DFT results

| compound | symmetry | measured | theory | result |
|---|---|---|---|---|
| K₃Cu₃AlF₁₂ | R3̄m, no. 166 | - | r2SCAN | calculated density 3.81 g/cm3; energy above the lowest-energy combination of other phases 35 meV per atom; atomisation energy per atom 4.16 eV atom⁻¹ |
| Gd₃Mn₇Bi₁₀ | R3̄m, no. 166 | - | r2SCAN+rVV10 | calculated density 9.31 g/cm3; energy above the lowest-energy combination of other phases 27 meV per atom; atomisation energy per atom 3.47 eV atom⁻¹; density of states at the Fermi energy 0.33 per eV per atom |
| AuF3 | C2/c | AuF3 (P6122): density = 6.75 g/cm³ (293 K) | r2SCAN+rVV10 | calculated density 7.28 g/cm3; energy above the lowest-energy combination of other phases 29 meV per atom; atomisation energy per atom 2.74 eV atom⁻¹ |
| ZrTaN₂ | Pnma, no. 62 | - | r2SCAN | calculated density 10.89 g/cm3; energy above the lowest-energy combination of other phases 78 meV per atom; atomisation energy per atom 7.38 eV atom⁻¹; density of states at the Fermi energy 0.16 per eV per atom |